low-density non-crystalline InGaZnO₄ (mass density 4.75 g/cm³), O atom (bonded to 2 In and 1 Zn at 1.90 to 2.10 Å), non-defective cell, melt-quench realization 6 by r2SCAN with semicore states (remark: such values missed their lab check; a learned potential made the glass) -> ¹⁷O C_Q 4.97 MHz